CH3CH(CH3)CH(CH3)CH3(ads) → CH3CH(CH3)C(CH3)CH3(ads) + H(ads) on the Ru(10-11) surface
functional: harmonic transition-state theory on RPBE//rev-vdW-DF2
log10 of the reverse reaction rate per site in s⁻¹ at unit coverages and 300 °C: 7.9
log10 of the fraction of gas-phase collisions with the surface that lead to reaction at 300 °C: -15.5

surface reaction Al(CH3)3(ads) + MoI4(ads) → Al(CH3)3I(ads) + MoI3(ads) on Mo(110)
functional: harmonic transition-state theory on r2SCAN+rVV10//rev-vdW-DF2
remark: the same calculation in rev-vdW-DF2 missed its lab check on barriers; an adsorbate has partly split; a pose with a barely broken bond is lower; a bond is so stretched that an adsorbate may be little more than its pieces; close to its periodic image, so may depend on the cell's size; a lower minimum than the products' lies just after the saddle; only an estimate, as no saddle converged; a reactant or product has no intact minimum
log10 of the reverse reaction rate per site in s⁻¹ at unit coverages and 300 °C: 13.1